First-principles data

formula, space group, theory, remark, energy relative to the F-43m order [meV/atom]
AuSnSb, "P4/nmm, no. 129", RPA@r2SCAN, -, 17.29
MgZrIrCo, "P4_2/mmc, no. 131", RPA@r2SCAN, -, 31.62
TaCoNiGa, "P4/nmm, no. 129", HSE, doubtful: it includes the strain energy of another functional's geometry, -215.0
ZrNH, "P4_222, no. 93", OFR2, -, 236.6
NaPrRuH6, "P4/nmm, no. 129", r2SCAN+SOC, doubtful: it includes the strain energy of another functional's geometry, 45.18
KRbNaHoF6, "P4/nmm, no. 129", r²SCAN, doubtful: it includes the strain energy of another functional's geometry, 57.20
TiCoNiAl, "P4_222, no. 93", r²SCAN, doubtful: it includes the strain energy of another functional's geometry, 147.2
AgSnBi, P42/mmc, r²SCAN, doubtful, -15.20
AuZnAs, P4/nmm, RPA@r2SCAN, -, 78.17
VCoGe, "P-43m, no. 215", LDA, doubtful: it includes the strain energy of another functional's geometry, 295.9
SnSiO4, R3m, PBEsol+D3(BJ), doubtful: it includes the strain energy of another functional's geometry, -72.94
LiTiPtGa, "P4_2/mmc, no. 131", LDA (VWN), doubtful: it includes the strain energy of another functional's geometry, 199.4
TaRuCoGa, "P4/nmm, no. 129", HSE, doubtful: it includes the strain energy of another functional's geometry, 114.8
ZrRuFeSn, P4/nmm, SevenNet-l3i5 (machine-learned potential), -, 141.5
GdPdBi, P4/nmm, SCAN+rVV10, doubtful: it includes the strain energy of another functional's geometry, 544.9
ScNbMnFe, "P4/nmm, no. 129", TM, doubtful: it includes the strain energy of another functional's geometry, -32.94
HfIrSb, "P4/nmm, no. 129", r²SCAN, -, 358.4
LiNbIrAl, "P4/nmm, no. 129", SevenNet-0 (machine-learned potential), -, 193.5
KBaHgSb, "P-43m, no. 215", MS2, doubtful: it includes the strain energy of another functional's geometry, 12.36
MgZnC, "P-43m, no. 215", LDA, doubtful: it includes the strain energy of another functional's geometry, 74.47
KLiSeO4, I-4m2, HSE, doubtful: it includes the strain energy of another functional's geometry, 810.4
LiNbCoAl, "P4/nmm, no. 129", RPA@r2SCAN, -, 244.8
TaNbWMo, "P4/nmm, no. 129", PET-OMat-S (machine-learned potential), -, -0.978
MgLaYAl, P42/mmc, HSE, doubtful: it includes the strain energy of another functional's geometry, 21.54
ZrRuCoGe, "P4_2/mmc, no. 131", RPA@PBEsol, doubtful: it includes the strain energy of another functional's geometry, -21.83
TiMnIrRu, "P4/nmm, no. 129", HSE, doubtful: it includes the strain energy of another functional's geometry, -22.85
LiZrPdAl, "P4/nmm, no. 129", r2SCAN+rVV10, doubtful: it includes the strain energy of another functional's geometry, 188.1
YScZnIn, "P-43m, no. 215", LDA, doubtful: it includes the strain energy of another functional's geometry, -10.22
MoMnAs, "P4/nmm, no. 129", RPA@r2SCAN, -, 284.5
RuFeCoGa, "P4_2/mmc, no. 131", HSE, doubtful: it includes the strain energy of another functional's geometry, -41.52
CsRbHgTe, "P4/nmm, no. 129", HSE, -, -8.508
IrRhZnAl, "P-43m, no. 215", rev-vdW-DF2, doubtful: it includes the strain energy of another functional's geometry, -7.149